First-principles data

1. MgSc4C2S(11-20) surface in #187, thickness t = 8.4 Å: DFT-LDA (remark: doubtful: it includes the strain energy of another functional's geometry) specific surface energy 1.68 J/m²
2. Cu7In6 in R-3m, (10-11) surface, 4.4 Å film: AM05 (remark: doubtful: it includes the strain energy of another functional's geometry) specific surface energy 1.10 J/m²
3. Pd4BiAs3(010) surface in #44, thickness t = 18.0 Å: r²SCAN specific surface energy 1.01 J/m²
4. paramontroseite VO2 in Pnma, (100) surface, 18.5 Å film: SevenNet-0 (machine-learned potential) specific surface energy 0.56 J/m²